Computed values

| Formula | Symmetry | Case | Theory | Remark | Surface energy γ [J/m²] |
|---|---|---|---|---|---|
| diindium trisulfide (In2S3) | P2_1/m | (100) facet, 12.4 Å thin film | HSE06 | doubtful: it includes the strain energy of another functional's geometry | 0.3 |
| MoW2Nb2Ta(010) surface | Amm2 | 4.5 Å thin film | r2SCAN | - | 2.9 |
| MoRh2O6(001) surface | P4_2/mnm | 4.5 Å thin film | HISS | doubtful: it includes the strain energy of another functional's geometry | 2.1 |
| TaNbWMo | P4mm | (110) surface, 11.3 Å film | r²SCAN+SOC | doubtful: it includes the strain energy of another functional's geometry | 2.9 |